* trigonal Mg2Al2Se4S [P-3m1, trigonal]: the RPA on formation and cohesion (on r2SCAN's orbitals) RPA cohesive energy 3.70 eV/atom, energy of formation from the elements within the RPA -1.32 eV/atom
* triclinic Fe9O10 [P-1, triclinic]: r2SCAN+U calculated smallest direct gap 1.30 eV